{"formula": "aqueous reaction with reactants H2O and Zn(OH)(SH)(H2O)2 and products H2S and Zn(OH)2(H2O)2", "case": "purely implicit solvation in pure water, undissociated molecules at 1 M", "xc": "PBE0-D3(BJ)/SMD//B3LYP-D4", "remark": "checked against only a few measurements", "Gibbs energy of reaction at 25 °C [kJ/mol]": 55.0}